First-principles data

1. Si(100)-(2×1):Cl with Cl–Si–Si–Cl dimers, surface Si atom (bonded to 3 Si, and to F of the adsorbate; 2.0 Å below the adsorbate-free surface's top heavy atom) beside reacted HfF4 (turned into ClF4Hf (with Cl from the slab, on Si)), adsorbed at an areal density of 0.85/nm²: HSE06 ΔSCF on r2SCAN+rVV10 geometries (remark: its lab check passed, but had no case like this; other products may be lower) Si 2p3/2 core-electron binding energy (CEBE) from the adsorbate-free substrate's vacuum level on a scale anchored to one measured line 106.37 eV, Si 2p3/2 CLS relative to the substrate component 1.30 eV
2. nonpolar orthorhombic Pbcn polymorph of Hf<sub>0.75</sub>Zr<sub>0.25</sub>O<sub>2</sub>, stress-free, Hf<sub>24</sub>Zr<sub>8</sub>O<sub>64</sub> SQS supercell, one configuration: r2SCAN+rVV10 shortest lattice parameter of the pseudocubic cell 4.924 angstrom, b<sub>pc</sub> (a<sub>pc</sub> ≤ b<sub>pc</sub> ≤ c<sub>pc</sub>) 5.206 angstrom, largest pseudocubic lattice parameter 5.708 angstrom
3. a-SiO<sub>2</sub> with 4.1 Si-CH<sub>3</sub> groups/nm², etch step (*O)3Si(CH3) + H2O(g) → (*O)3Si(OH) + CH4(g) (H2O replacing CH3), scission of the 1.84 Å bond at the Si with starting bonds Si-O 1.61, 1.64, 1.66 Å and Si-C 1.84 Å, in-plane cell area 1.45 nm²: HSE06-D3(BJ)//r2SCAN+rVV10 (remark: r2SCAN+rVV10 missed its lab check on barriers; may include the release of crowding strain; one patch of a glass that a learned potential made; one site of one small amorphous model) energy barrier from the adsorbed reactants to the transition state 2.27 eV, E<sub>TS</sub> (relative to separated reactants) 1.89 eV, activation energy of the reverse reaction starting from the adsorbed products 3.16 eV
4. O_i in a-Ga-Zn-O (Ga:Zn = 1:2), ε<sub>F</sub> at the CBM, chemical potential from ½O<sub>2</sub>, site with a peroxo group for q = 0, binding Ga (1.90 Å) and Zn (2.08 Å) through one O, and two Zn (1.92, 1.98 Å) through the other: DD-PBE0 (remark: a learned potential made the glass; not checked against measurements, and a related check on crystals missed; one site in one model) ΔE<sub>f</sub> (charge 0) 0.38 eV, ΔE<sub>f</sub> (charge -2) -2.73 eV
5. surface decomposition of CH<sub>4</sub>* to CH<sub>3</sub>* + H* on the Al termination of θ-CuAl<sub>2</sub>(001): harmonic transition-state theory on RPBE//rev-vdW-DF2 log10 of the forward rate constant in s⁻¹ at 200 °C -5.1, log10 of the forward rate constant in s⁻¹ at 300 °C -2.4, log10 of the forward rate constant in s⁻¹ at 400 °C -0.5, log10 of the reverse rate constant in s⁻¹ at 300 °C, per site at unit coverages 1.7, log10 of the reactive sticking coefficient at 300 °C -15.2
6. adsorbed Ti cluster of size n = 4 on Al(111), unreacted with the surface: PBEsol (remark: the same calculation in r2SCAN+rVV10 missed its lab check) energy of the heaped or upright form less the flat-lying form 0.99 eV
7. cubic Sc<sub>2</sub>O<sub>3</sub>, Sb replacing Sc (Sb<sub>Sc</sub>), Wyckoff 8a site with 6 O neighbours, mean distance 2.12 Å, under the most favourable growth conditions, Δμ_Sb = 0 eV and Δμ_Sc = -6.14 eV relative to the elemental phases: r2SCAN with HSE06 band edges (remark: not checked against measurements) formation energy (charge +2, Fermi level at VBM) -5.33 eV, formation energy (charge +1, Fermi level at VBM) -1.53 eV, formation energy (charge 0, Fermi level at VBM) 1.46 eV, formation energy (E<sub>F</sub> = E<sub>g</sub>/2) 0.36 eV
8. N on O's site in amorphous In-Ga-Zn oxide (In:Ga:Zn = 2:1:2), at an O site originally bonded to Ga at 1.94 Å, Zn at 1.98 Å, Zn at 1.99 Å, In at 2.22 Å, Fermi level at the conduction band minimum, against ½N2 and ½O2: r²SCAN (remark: a learned potential made the glass; not checked against measurements, and a related check on crystals missed; a single hole may be bound too weakly; one site in one model; includes a lasting rearrangement of the glass) ΔE<sub>f</sub> (charge 0) 4.80 eV
9. 7 H atoms/nm² at the interface between MnP-type NiSi(010) and MnP-type NiSi(010), sequence from the lowest layer up, close-packed atomic rows parallel to each other: LAK + Landauer transport (remark: the same calculation in r2SCAN missed its lab check on sharp joins of pure metals; an idealized interface; a lower structure may exist) specific resistance (resistance × area) 0.429 fΩ m², mean electron reflection probability 19.2 %, ballistic Landauer conductance per unit area 0.4477 ×10¹⁵ S/m²
10. amorphous 5:1:6 indium-gallium-zinc oxide, O atom (bonded to 1 In and 3 Zn at 1.97 to 2.12 Å), undefected host, quenched structure no. 1: r2SCAN with semicore states (remark: such values missed their lab check; a learned potential made the glass) oxygen-17 quadrupolar coupling C_Q 3.21 MHz
11. HfO<sub>2</sub>(-111) (monoclinic, hydroxylated, terminal OH 2.3/nm², bridging OH 2.3/nm²), band of the bend of OH bonded to Hf (3 modes per cell), 1.3 nm² surface cell: r2SCAN+rVV10 (remark: such values missed their lab check in r2SCAN+rVV10) intensity-weighted harmonic frequency ΣI_iω_i/ΣI_i 693 cm^-1
12. hydrogenated amorphous silicon carbonitride (a-SiCN:H, 21 at.% H, Si<sub>46</sub>N<sub>32</sub>C<sub>26</sub>H<sub>28</sub> cell), reaction Si-C + H2O → Si-OH + H-C of one molecule with one Si-C bond, single site chosen for a low-energy product: bond length 1.91 Å, Si under attack with 2 N and 2 C neighbors, departing C with 1 H and 3 Si neighbors and angles to the bond of 84°, 114° and 122°: r2SCAN+rVV10 (remark: the glass is a bond-switching model; this glass's gap and easiest reactions may be those of defects) zero-point energy correction to the pre-reaction complex energy (relative to the free gas and the empty glass) 0.08 eV, ZPE of the transition state minus that of the free gas and the empty glass -0.02 eV, ZPE(products) − ZPE(free reactant molecule) − ZPE(empty glass) 0.15 eV